Calculated properties

A Si atom (bonded to 3 Si at 2.36 to 2.39 Å and 1 Ge at 2.48 Å; 3.7 Å from the defect's centre; 7.4 Å into the Si0.75Ge0.25 from the Si0.75Ge0.25/SiO2 interface at the channel's upper face) at a Si vacancy (charge -1; spin moment 1 μB; 7.3 Å into the Si0.75Ge0.25 from the Si0.75Ge0.25/SiO2 interface at the channel's upper face) in a stack of Si0.75Ge0.25(001) channel strained to Si with HfO2/SiO2 as gate dielectric was studied in PBEsol ΔSCF on HSE06 geometries (remark: atoms' shifts narrowly missed their lab check; one small model of the interface; the alloy is an ordered stand-in; the frozen core made Si's shifts 12% too large in test molecules), where its contribution of initial-state effects to the silicon 2p XPS shift compared with the same atom without the defect equals -0.25 eV and its final-state contribution to the Si 2p core-level shift relative to the same atom without the defect equals -0.09 eV.

the reaction Ru(C2H5)Cp(CO)2* + H* → RuCp(CO)2* + C2H6* on Ru(10-15) precovered with 11.8 H per nm² (1.69 nm² cell) was studied in optB88-vdW//rev-vdW-DF2 (remark: the same calculation in rev-vdW-DF2 missed its lab check on clean surfaces' barriers), where its Ea relative to separately adsorbed reactants equals 1.06 eV.

The band of the bend of OH bonded to Si (mixed with the Si-O stretch of OH bonded to Si; motion of the slab's own bonds; the 2nd highest in wavenumber of 3 such; one mode per cell) at the reacting site after the step Ge-O-H* + HfCl4 → Ge-O-HfCl3* + HCl (earlier: GeCl4 binds at O-H and loses Cl as HCl, then H2O replaces the grafted group's Cl with OH, releasing HCl (three times)) on Q³ α-cristobalite SiO2(101) surface (4.9 SiOH nm⁻²) (A_cell = 1.6 nm²) was studied in rev-vdW-DF2 (remark: such values missed their lab check in r2SCAN+rVV10; the product may have lower forms), where its harmonic wavenumber equals 964 cm^-1.

Ca replacing In in cubic In2O3 (6-fold O-coordinated In site, mean distance 2.18 Å, total magnetic moment 2 μB for q = +1 and 1 μB for q = 0) was studied in HSE06 (remark: the same atoms are lower as another defect; such energies were too low in their lab check), where its Eem^vert (e⁻ capture, initial q = +1) equals 1.04 eV.

Within r²SCAN+rVV10, the reaction Zr-O + HBr → Zr-Br + H-O of one molecule with one Zr-O bond in amorphous phase of Zr2Al2O7 (after reaction at a representative 2.11 Å Zr–O bond, attacked Zr with 7 O neighbours, leaving O with 1 Al and 2 Zr at 107°, 115° to the bond) (remark: a learned potential made the glass; other bonds change too; the molecule falls apart with no barrier; the attacked bond doesn't fully break) is found to have a Zr–O distance (attacked atom to leaving atom) of 2.40 angstrom, a Zr(attacked)–Br(molecule) distance of 2.57 angstrom, a separation of the migrating hydrogen from the molecule-derived bromine of 3.74 angstrom and a distance of the transferred hydrogen atom from the leaving oxygen atom of 1.12 angstrom.

Within r²SCAN with semicore states, a Ga atom (bonded to 4 O at 1.83 to 1.88 Å) in a-InGaO (In:Ga = 1:2) (undefected host, quenched structure no. 6) (remark: such values missed their lab check; a learned potential made the glass) is found to have a ⁷¹Ga quadrupole coupling constant (C_Q) of 28.9 MHz.

A surface Ti atom (bonded to 3 O and 3 N, and to C of the adsorbate; 0.9 Å below the adsorbate-free surface's top heavy atom) beside intact adsorbed CF2 on TiN(111) slab capped by a complete O plane in place of the next N plane, with one O–H bond per three capping O atoms (at a coverage of 1.08/nm²) was studied in PBEsol ΔSCF on r²SCAN+rVV10 geometries (remark: its lab check passed, but had no case like this; an idealized termination; its calibration, in a metal, may not carry over; at best metastable, as a reacted form is lower), where its BE(Ti 2p3/2) relative to the Fermi edge with single-line experimental calibration equals 454.96 eV.

Within PBEsol ΔSCF on r²SCAN+rVV10 geometries, a Cl atom (in Cl3Si; bonded to Si, and to Ti of the surface; Cl-Si 2.18 Å, Cl-surface Ti 2.66 Å) of the adsorbed product of the step Si2Cl6 → SiCl3* + SiCl3* (SiCl3 = trichlorosilyl) on bare rutile TiO2(110) (coverage 0.87 per nm²) (remark: its lab check passed, but had no case like this; the product may have lower forms) is found to have a Cl 2p3/2 core-level binding energy (CLBE, from the surface's pre-adsorption vacuum level, aligned to one measured peak) of 204.64 eV.

the reaction Co(EtCp)2(g) + 2 SiCl4(g) + 9 H2(g) → CoSi2(s) + 7 C2H4(g) + 8 HCl(g) was studied in r²SCAN+rVV10//rev-vdW-DF2 (remark: this method missed its lab check, putting depositions too far uphill), where its ΔEel for the reaction equals 7.03 eV, its free energy of reaction, ΔGr, at 200 °C and a partial pressure of 1 bar for each gas equals 4.32 eV, its free energy of reaction, ΔGr, at 300 °C and a partial pressure of 1 bar for each gas equals 3.64 eV and its free energy of reaction, ΔGr, at 400 °C and a partial pressure of 1 bar for each gas equals 3.00 eV.

a shorted metal-ferroelectric-metal structure of Pca2_1 ZrO2(001) with Ti-terminated TiC(111) as top and bottom electrodes (monodomain film of 8 cation layers, rocksalt TiC electrodes strained to the film lattice, sharp interfaces, P relative to cubic fluorite) was studied in PBEsol with a finer k-mesh on r²SCAN+rVV10 geometries (remark: the same calculation in HSE06 missed its lab check; the film became distorted at an interface), where its electron barrier height for polarization directed away from the interface equals 0.45 eV, its electron injection barrier at the electrode to which the polarization points equals 0.35 eV, its Φp (P pointing away from the interface) equals 3.38 eV and its EF − EV at the interface that the polarisation points towards equals 3.49 eV.

Within G0W0@ωB97X-D3(BJ)//ωB97X-D3(BJ), gaseous P(NMe2) (name: (dimethylamido)phosphorus) is found to have an IE of occupied level 1, numbered from the top with degenerate levels merged of 7.3 eV, an IE of occupied level 2, numbered from the top with degenerate levels merged of 10.5 eV, an IE of occupied level 3, numbered from the top with degenerate levels merged of 12.3 eV, an IE of occupied level 4, numbered from the top with degenerate levels merged of 13.8 eV, an IE of occupied level 5, numbered from the top with degenerate levels merged of 14.5 eV and an IE of occupied level 6, numbered from the top with degenerate levels merged of 15.1 eV.

anatase TiO2 with 4 Ti replaced by V and 1 Ti vacancy per 12 f.u. (energetically preferred among sampled configurations, mechanically free, P1 structure) was studied in DD-PBE0 on r²SCAN+rVV10 geometries (remark: not checked against measurements), where its calculated energy gap equals 3.12 eV.

An ordered monolayer of the thiol C10H5F17S (R-SH → RS* + ½ H2, R = 1H,1H,2H,2H-perfluorodecyl) on bare WC(0001), ending in W (areal density 2.73 nm⁻², 1-molecule supercell) was studied in rev-vdW-DF2 (remark: this kind of calculation missed its lab check; such tilts were far too large), where its polar angle of the tail axis measured from the substrate normal equals 49 deg.

An O atom (neighbours Ga at 1.88 Å (which has 4 O), Ga at 1.93 Å (4 O), Ga at 1.94 Å (5 O); 2.36 Å from the defect) at an O vacancy (charge 0; the missing O was bonded to 3 Ga; nearest metals Ga at 1.5 Å, Ga at 1.6 Å, Ga at 2.1 Å, Ga at 3.2 Å and Ga at 3.4 Å) in amorphous Ga2O3 was studied in r²SCAN with half a core hole (remark: such values missed their lab check; a learned potential made the glass), where its O K-edge NEXAFS onset shift referenced to the same atom without the defect equals -0.60 eV and its shift in the center of gravity of the O K-edge absorption relative to the same atom without the defect equals -0.19 eV.

Within a mean-field microkinetic model on rev-vdW-DF2 (worse than guessing on published processes), the CoAl film grown by thermal ALD from successive CoH(PF3)4, Al(CH3)3 and H2 exposures, in that order, on Al/Co-terminated CoAl(110) (doses: 10 Pa for 2 s then 100 Pa for 10 s then 100 Pa for 10 s, with 5 s purges) (remark: this model missed its lab check; growth from the precursor alone may be false; the cycles deposit an excess of the co-reactant's metal, with solid C favoured) is found to have a net Al loading per cycle at T = 400 °C of 1.5 atoms/nm².

A free-standing (111) slab, 0.43 nm thick, of cubic RhAl (Pm-3m) (5 atomic planes, top and bottom surfaces terminated by aluminum) was studied in RPBE on rescaled r²SCAN geometries (remark: not checked against measurements), where its excess energy with respect to bulk at 0 K with metallic aluminum as the reference for surplus atoms equals 0.566 eV per atom and its E_excess/A_nominal at 0 K (surplus atoms vs. metallic Al) equals 1.44 J/m².

Within ωB97M-V//ωB97X-D3(BJ), the gas-phase dissociative electron attachment e⁻ + La(NMe2)2(OH) → La(NMe2)(OH) + NMe2⁻ (remark: not checked against measurements) is found to have a thermodynamic energy threshold E_thr at 0 K of 2.94 eV.

Within ωB97X-D3(BJ), the product complex of the gas-phase abstraction Ir(MeCp)(chd) + O → Ir(cyclo[CH2CHCHCHCHCH])(MeCp) + OH (triplet; chd: 1,3-cyclohexadiene) is found to have an entropy change from the isolated reactants at 298 K and 1 bar of -113.3 J/(mol K), an Ir–O distance for the extra bond between the two reactants of 1.95 angstrom, a Mayer bond order (MBO) of the additional Ir–O bond linking the reactants of 0.93, a sum of Hirshfeld atomic charges Σq over the fragment from reactant 1 of 0.36 e and a spin density summed over the first reactant's atoms of 1.83.

gaseous c-C4H3F5 (name: 1,1,2,2,3-pentafluorocyclobutane) was studied in binary-encounter-Bethe (BEB) theory on G0W0 levels//ωB97X-D3(BJ) (remark: not checked against measurements), where its total ionisation cross section σ_ion for 15 eV electrons equals 0.286 Å², its total ionisation cross section σ_ion for 20 eV electrons equals 1.90 Å², its total ionisation cross section σ_ion for 30 eV electrons equals 5.92 Å², its total ionisation cross section σ_ion for 50 eV electrons equals 10.4 Å², its total ionisation cross section σ_ion for 70 eV electrons equals 12.3 Å² and its total ionisation cross section σ_ion for 100 eV electrons equals 13.1 Å².

the aqueous oxidation of the Si-Si bond of SiH-Si under the dimer of a nine-atom cage cut from Si(100) and capped with H (a cluster model of silicon) by peracetic acid (3 additional explicit water molecules, 1 M etchant, stepwise oxidation) was studied in r²SCAN-D4/SMD//B3LYP-D4 (remark: this method missed its lab check), where its Gibbs free energy of activation ΔG‡ at 25 °C for the greatest climb from the reactants or any previously reached minimum equals 75.6 kJ/mol and its common logarithm of the transition-state theory (TST) rate per bond per second in 1 molar etchant at 25 °C equals -0.4.

Within HSE06, a-In-Ga-Zn-O (In:Ga:Zn = 1:3:2) containing an F_i defect (site where it relaxes to a fluoride ion in the -1 charge state, F coordinated to Ga (2.00 Å) and In (2.24 Å), Fermi level at the CBM, relative to ½F2) (remark: a learned potential made the glass; not checked against measurements; one site in one model) is found to have a charged-state formation energy (q = -1) of -3.60 eV.

MoO2Cl2 adsorbed on Pt(111), with a quarter layer of O in fcc hollows (2×2) (coverage 0.94 per nm², intact) was studied in r²SCAN+rVV10 (remark: the program warned about an electronic state; a bond of the surface opens), where its shortest Cl-Pt bond length between adsorbate and surface equals 2.42 angstrom, its shortest O-Pt bond length between adsorbate and surface equals 2.02 angstrom, its shortest Mo-O bond length between adsorbate and surface equals 1.81 angstrom, its largest change in molybdenum-chlorine bond length on adsorption equals 0.235 angstrom and its largest change in molybdenum-oxygen bond length on adsorption equals 0.133 angstrom.

Li replacing Zn neighboring Li replacing Zn in monoclinic InGaZnO4 (P2/m) (Ga and Zn ordered in rows, charge -1, spin 1/2, about Cs symmetry, nucleus: O with 1 Ga at 1.89 Å and 2 Li at 2.01 Å, with the most spin) was studied in r²SCAN on HSE06 geometries, where its quadrupolar coupling constant χ of oxygen-17 equals -13.7 MHz and its local spin population from Voronoi analysis equals 0.809 electrons.

An ordered monolayer of the phosphonic acid C11H25O3P (R-PO(OH)2 → RPO3H* + ½ H2, R = undecyl) on Ni(111) (clean surface) (areal density 3.85 nm⁻², 1-molecule supercell) was studied in r²SCAN+rVV10 on rev-vdW-DF2 geometries (remark: this kind of calculation missed its lab check; such changes were mostly too negative), where its work-function modification Δϕ due to the coating equals -1.00 eV.

Within r²SCAN+rVV10, substitutional Ga at the B site with an adjacent H adatom in a freestanding h-BN monolayer (remark: such values missed their lab check) is found to have an ε(+1/0) − Ev of 0.46 eV, an ε(+1/0) − E_vac of -5.58 eV, an ε(0/-1) − Ev of 2.05 eV and an ε(0/-1) − E_vac of -3.99 eV.

Within r²SCAN, cubic GaN (F-43m) ([110] tensile deformation with full transverse and shear relaxation) is found to have a transverse strain along [001] at 30% tensile strain of -20.7 % and a transverse strain along [001] at 32.5% tensile strain of -24.6 %.

Ge on Y's site next to N on O's site in cubic Y2O3 (Ia-3) (charge +1, spin 1/2, on the Y site with 6 O at a mean 2.28 Å, about C1 symmetry, nucleus: O with 4 Y at 2.19 to 2.31 Å, 4.69 Å from the atom with the most spin) was studied in r²SCAN on HSE06 geometries, where its quadrupolar coupling constant χ of oxygen-17 equals -0.89 MHz and its local spin population from Voronoi analysis equals 0.008 electrons.

cubic BeTe (F-43m) (under (111)[-1-12] shear, all other stress components relaxed) was studied in r²SCAN, where its Be-Te bond length (most elongated bond of this type) under a shear strain of 31.5% equals 2.801 angstrom.

One impact of a neutral 25 eV Ar atom on Si(100)-(2×1), with one H on each dimer atom, after adding 5.1 HF per nm² (normally incident, aimed 1.55 Å from F at height 0.4 Å and 1.44 Å from Si at depth 0.5 Å, substrate temperature 0 K, depths relative to the highest substrate atom, negative above it) was studied in r²SCAN molecular dynamics (remark: one trajectory, not a mean), where its Ek(slab) after 1.2 fs equals 0.00 eV, its Ek(slab) after 7.1 fs equals 0.00 eV, its Ek(slab) after 13 fs equals 0.03 eV, its Ek(slab) after 19 fs equals 0.57 eV, its Ek(slab) after 21.5 fs equals 1.28 eV and its Ek(slab) after 25.4 fs equals 2.68 eV.

Within PBEsol, V segregant at the Σ11 (113)[1-10] STGB in fcc Cu (solute coverage of one atom per 0.85 nm²) (remark: only its sign in r2SCAN was checked against measurements) is found to have a change in ideal work of separation per segregant atom, Rice-Wang thermodynamic model, segregant at its most favourable site on either fracture surface (negative if embrittling) of -0.06 eV.

Within r²SCAN, an O interstitial in orthorhombic HfO2 (Pca2_1) (N↑ − N↓ equivalent to 1 μB at q = -1 and 0 μB at q = -2) (remark: one charge is never the lowest (negative U)) is found to have a mass-weighted structural difference ΔQ = (Σ mi ΔR_i²)^½ between charge states -1 and -2 of 3.55 amu^½ Å and a maximum displacement of any atom between the q = -1 and q = -2 geometries of 0.28 angstrom.

Within r²SCAN, DB_As + Cl (As back-bonded to 2 Ga and 1 In) near the Al2O3/In0.5Ga0.5As(110) interface (0.6 Å below interface 1 on the In0.5Ga0.5As side, top Al2O3/In0.5Ga0.5As(110) interface) (remark: one site in one model; the defect moves or rebonds away from this site; the site was built around H, so may be tight; a lower structure may be missing; the passivant doesn't stay bonded at the defect; its depth differs with its charge; not checked against measurements) is found to have a Cl binding energy at fixed charge state q = -1 (free-atom reference, positive = bound) of 2.37 eV, an energy gain on capture of a neutral Cl atom from vacuum (Fermi level at the centre of the In0.5Ga0.5As gap, positive if exothermic) of 2.39 eV and a Cl binding energy Eb (free-atom reference, positive if bound, EF at the In0.5Ga0.5As CBM) of 2.49 eV.